Crystal, Space group, expt., Method, Cohesion energy [eV atom⁻¹]
monoclinic strontium calcium tungsten oxide Sr2CaWO6, "P2_1/c, no. 14", -, r2SCAN+rVV10, 6.27
Heusler GaNbNi2, "Fm-3m, no. 225", -, r²SCAN, 5.00
AlB2-type niobium diboride, "P6/mmm, no. 191", "cohesive energy 7.05 eV per atom (hexagonal, atomization energy from thermochemical data at 298 K)", r²SCAN, 7.03
orthorhombic perovskite lanthanum indate, -, -, r2SCAN+rVV10, 5.95
hexagonal copper(II) selenide, -, "cohesive energy 603 kJ/mol, or 3.12 eV per atom (heats of formation)", r²SCAN, 3.39
iridarsenite (iridium diarsenide), "P2_1/c, no. 14", -, r²SCAN, 4.83
C14 Mn2Sc, -, -, r²SCAN, 3.62
Nb2CAs MAX phase, -, -, r²SCAN, 6.58
wurtz-stannite CdLi2GeS4, -, -, r²SCAN, 3.48
B6O, R-3m, -, r2SCAN+rVV10, 6.57
FeV2O4, Fd-3m, -, r2SCAN+rVV10, 6.09
monoclinic nickel diphosphide, "C2/c, no. 15", -, r2SCAN+rVV10, 4.42